[r2SCAN ΔSCF] zinc-blende cadmium telluride [F-43m], H interstitial defect, charge +1, atom: Cd with 3 Te at 2.77 Å, 2.4 Å from the defect (remark: such values missed their lab check, which had only other elements): core-level Cd 3d binding-energy shift (relative to the perfect crystal) = 0.72 eV, initial-state part of the Cd 3d shift (relative to the perfect crystal) = 0.70 eV, final-state (screening) part of the Cd 3d shift (relative to the perfect crystal) = 0.02 eV